Relaxed structures from a DFT study of the aqueous cleavage of the Si-Sb bond of SiF3-SbH2 (a cluster model of antimony-doped silicon) by OH⁻; 3 further explicit waters

They can include metastable forms and fragments. Learned potentials proposed many of the starting structures.

The reactants' complex (3 F, 9 H, 4 O, 1 Sb and 1 Si atoms, charge -1, singlet), relaxed in B3LYP-D4 in a continuum of water:
18
pbc="F F F"
F -0.145 2.528 2.585
Si -0.017 1.479 1.368
F -1.061 0.319 1.764
F 1.428 0.811 1.599
Sb -0.37 2.456 -0.982
O 2.185 -0.353 -1.539
O -2.07 -0.956 -1.226
O 0.336 -2.48 1.888
O 0.29 -1.916 -0.663
H -1.782 3.208 -0.354
H 0.604 3.78 -0.48
H 1.728 0.369 -1.995
H -1.142 -1.321 -1.021
H -1.912 -0.174 -1.775
H -0.195 -1.78 2.294
H 0.318 -2.264 0.894
H 1.437 -0.959 -1.204
H 0.367 -2.748 -1.153

The products' complex (3 F, 9 H, 4 O, 1 Sb and 1 Si atoms, charge -1, singlet), relaxed in B3LYP-D4 in a continuum of water:
18
pbc="F F F"
F -1.071 1.414 -2.034
Si -1.075 1.482 -0.346
F -1.108 1.574 1.369
F -2.018 2.827 -0.408
Sb 0.98 -1.146 2.225
O -0.516 -2.041 -1.674
O 0.59 1.662 -0.362
O -1.819 -0.022 -0.307
O 1.865 -0.512 -1.674
H 1.925 0.284 2.091
H 2.267 -1.964 3.025
H -0.905 -2.111 -2.559
H 0.984 1.694 0.523
H 1.497 0.289 -1.243
H 1.089 -1.112 -1.728
H -1.045 -1.343 -1.22
H -1.975 -0.352 0.591
H 0.334 -0.623 3.731

An intermediate (3 F, 9 H, 4 O, 1 Sb and 1 Si atoms, charge -1, singlet), relaxed in B3LYP-D4 in a continuum of water:
18
pbc="F F F"
F -2.126 -0.685 0.894
Si -0.706 -0.277 1.784
F -1.643 -0.097 3.137
F 0.686 0.062 2.736
Sb 0.308 -2.619 1.228
O 1.958 1.15 -0.396
O -0.459 1.132 0.915
O 0.466 -0.325 -2.213
O -1.674 1.318 -1.576
H 1.831 -1.973 0.767
H -0.231 -2.632 -0.406
H 2.571 0.576 0.089
H -1.027 1.239 0.115
H 1.154 1.201 0.177
H 1.096 0.153 -1.62
H 0.264 -1.142 -1.728
H -0.949 0.738 -1.915
H -1.518 2.18 -1.988

An intermediate (3 F, 9 H, 4 O, 1 Sb and 1 Si atoms, charge -1, singlet), relaxed in B3LYP-D4 in a continuum of water:
18
pbc="F F F"
F -1.042 -3.656 1.349
Si -0.418 -2.387 0.619
F 0.66 -2.972 -0.395
F 0.424 -1.616 1.733
Sb 2.16 -0.022 -1.975
O -1.568 -1.537 -0.042
O -1.296 0.761 -1.041
O -1.119 2.438 1.113
O 1.368 1.306 1.322
H 0.96 -0.855 -2.903
H 2.13 1.294 -3.1
H -1.462 -0.585 -0.453
H -0.345 0.739 -1.313
H -1.319 1.404 -0.285
H -1.673 2.137 1.85
H -0.218 2.072 1.301
H 1.276 0.484 1.829
H 1.483 0.995 0.39

An intermediate (3 F, 9 H, 4 O, 1 Sb and 1 Si atoms, charge -1, singlet), relaxed in B3LYP-D4 in a continuum of water:
18
pbc="F F F"
F 1.197 1.927 -1.613
Si 1.918 1.647 -0.207
F 3.48 1.763 -0.556
F 1.615 2.968 0.652
Sb -2.361 2.26 -0.142
O -0.655 -0.203 1.539
O 1.244 -2.019 -0.923
O -1.08 -2.495 0.398
O 1.528 0.306 0.485
H -2.32 1.32 -1.594
H -4.011 1.804 0.119
H -1.28 0.5 1.122
H -1.821 -2.463 -0.227
H 1.977 -2.615 -0.711
H -0.914 -1.102 1.129
H -0.259 -2.448 -0.16
H 0.303 0.03 1.12
H 1.438 -1.181 -0.431
